bare Ni(111), ordered monolayer of the carboxylic acid C7H5F9O2 (R-COOH → RCOO* + ½ H2, R = 1H,1H,2H,2H-perfluorohexyl), 2.4 molecules per nm², 1 per cell
functional: rev-vdW-DF2
remark: this kind of calculation missed its lab check; such tilts were far too large
θ_tilt of the chains (vs surface normal): 65 degrees

bare Ir(111), ordered monolayer of the amine C12H27N (R-NH2 → RNH2*, R = dodecyl), 3.93 molecules per nm², 1 per cell
functional: rev-vdW-DF2
remark: this kind of calculation missed its lab check; such tilts were far too large
θ_tilt of the chains (vs surface normal): 47 degrees

pristine (111) facet of Ag, ordered monolayer of the phosphonic acid C11H26NO3P (R-PO(OH)2 → RPO3H* + ½ H2, R = 11-aminoundecyl), 4.63 × 10¹⁴ molecules/cm², 1 per cell
functional: rev-vdW-DF2
remark: this kind of calculation missed its lab check; such tilts were far too large
θ_tilt of the chains (vs surface normal): 38 degrees

pristine (0001) facet of Ru, ordered monolayer of the carboxylic acid C12H22O2 (R-COOH → RCOO* + ½ H2, R = undec-10-enyl), 3.97 × 10¹⁴ molecules/cm², 1 per cell
functional: rev-vdW-DF2
remark: this kind of calculation missed its lab check; such tilts were far too large
θ_tilt of the chains (vs surface normal): 45 degrees

bare β-Ga2O3(010), ordered monolayer of the alcohol C18H38O (R-OH → RO* + H*, R = octadecyl, H* on a surface anion), 1.46 molecules per nm², 1 per cell
functional: rev-vdW-DF2
remark: this kind of calculation missed its lab check; such tilts were far too large; includes a rearrangement of the surface
θ_tilt of the chains (vs surface normal): 75 degrees

pristine (0001) facet of Ti, ordered monolayer of the thiol C10H5F17S (R-SH → RS* + ½ H2, R = 1H,1H,2H,2H-perfluorodecyl), 3.37 × 10¹⁴ molecules/cm², 1 per cell
functional: rev-vdW-DF2
remark: this kind of calculation missed its lab check; r2SCAN+rVV10's magnetism here may be an artefact; such tilts were far too large; without spin, though the layer may be magnetic
θ_tilt of the chains (vs surface normal): 33 degrees

pristine (0001) facet of Co, ordered monolayer of the phosphonic acid C6H6F9O3P (R-PO(OH)2 → RPO3H* + ½ H2, R = 1H,1H,2H,2H-perfluorohexyl), 3.17 × 10¹⁴ molecules/cm², 1 per cell
functional: rev-vdW-DF2
remark: this kind of calculation missed its lab check; such tilts were far too large
θ_tilt of the chains (vs surface normal): 48 degrees

bare anatase TiO2(101), ordered monolayer of the carboxylic acid C12H24O3 (R-COOH → RCOO* + H*, R = 11-hydroxyundecyl, H* on a surface anion), 2.58 molecules per nm², 1 per cell
functional: rev-vdW-DF2
remark: this kind of calculation missed its lab check; such tilts were far too large
θ_tilt of the chains (vs surface normal): 64 degrees

pristine (111) facet of Au, ordered monolayer of the sulfonic acid C4H10O3S (R-SO3H → RSO3* + ½ H2, R = butyl), 3.43 × 10¹⁴ molecules/cm², 1 per cell
functional: rev-vdW-DF2
remark: this kind of calculation missed its lab check; such tilts were far too large; without the herringbone reconstruction
θ_tilt of the chains (vs surface normal): 49 degrees

pristine (110) facet of Cu, ordered monolayer of the thiol C18H38S (R-SH → RS* + ½ H2, R = octadecyl), 5.58 × 10¹⁴ molecules/cm², 1 per cell
functional: rev-vdW-DF2
remark: this kind of calculation missed its lab check; without the metal adatoms that real thiolates bind; such tilts were far too large
θ_tilt of the chains (vs surface normal): 22 degrees

clean rutile SnO2 (110) surface, ordered monolayer of the sulfonic acid C12H26O3S (R-SO3H → RSO3* + H*, R = dodecyl, H* on a surface anion), 2.33 × 10¹⁴ molecules/cm², 1 per cell
functional: rev-vdW-DF2
remark: this kind of calculation missed its lab check; sensitive to the slab's thickness; such tilts were far too large
θ_tilt of the chains (vs surface normal): 65 degrees

pristine (110) facet of Mo, ordered monolayer of the carboxylic acid C12H22O2 (R-COOH → RCOO* + ½ H2, R = undec-10-enyl), 3.58 × 10¹⁴ molecules/cm², 1 per cell
functional: rev-vdW-DF2
remark: this kind of calculation missed its lab check; such tilts were far too large; a carboxylate has bent over, and binds through its carbon too
θ_tilt of the chains (vs surface normal): 52 degrees

bare AlN(10-10), ordered monolayer of the thiol C11H24OS (R-SH → RS* + H*, R = 11-hydroxyundecyl, H* on a surface anion), 3.24 molecules per nm², 1 per cell
functional: rev-vdW-DF2
remark: this kind of calculation missed its lab check; such tilts were far too large
θ_tilt of the chains (vs surface normal): 53 degrees

pristine (111) facet of Pd, ordered monolayer of the thiol C10H5F17S (R-SH → RS* + ½ H2, R = 1H,1H,2H,2H-perfluorodecyl), 2.54 × 10¹⁴ molecules/cm², 1 per cell
functional: rev-vdW-DF2
remark: this kind of calculation missed its lab check; r2SCAN+rVV10's magnetism here may be an artefact; such tilts were far too large
θ_tilt of the chains (vs surface normal): 52 degrees

pristine (111) facet of Rh, ordered monolayer of the carboxylic acid C7H5F9O2 (R-COOH → RCOO* + ½ H2, R = 1H,1H,2H,2H-perfluorohexyl), 2.3 × 10¹⁴ molecules/cm², 1 per cell
functional: rev-vdW-DF2
remark: this kind of calculation missed its lab check; such tilts were far too large
θ_tilt of the chains (vs surface normal): 64 degrees